First-principles data

formula & system & functional & remark & nuclear quadrupole coupling constant C_Q of ²H [MHz] & EFG asymmetry parameter η \\
\hline
low-density amorphous structure of InGaZnO₄ at 4.75 grams per cubic centimetre & H atom (neighbours In at 2.03 Å (which has 5 O), In at 2.07 Å (5 O), In at 2.35 Å (4 O); nearest O at 2.64 and 2.70 Å) at an O vacancy holding one H (charge +1; as H on metal; the missing O was bonded to 3 In; nearest metals In at 2.0 Å, In at 2.2 Å, In at 2.3 Å, Ga at 3.2 Å and Zn at 3.6 Å) & LAK on r2SCAN geometries & such values missed their lab check, which had only other elements; a learned potential made the glass & 0.030 & 0.45 \\